- TiV₂N in P4/nmm, No. 129, Mn replacing Ti, 1 in 8: DFT-r2SCAN (remark: doubtful) density of states within about 0.4 eV of the Fermi level 0.682 states/eV per atom, spin polarisation near the Fermi level -0.56 %, net spin moment of the cell 3.091 μB, largest spin moment on one atom 3.596 μB